DFT results

Calculations on interstitial Ta in MgZnSe2 [P-4m2] (an ordered alloy) with HSE yield a nearest-neighbor Ta-Se distance (charge state +3) of 2.64 Å, a nearest-neighbor Ta-Se distance (charge state +2) of 2.74 Å, a nearest-neighbor Ta-Zn distance (charge state +1) of 2.54 Å and a nearest-neighbor Ta-Se distance (charge state 0) of 2.46 Å.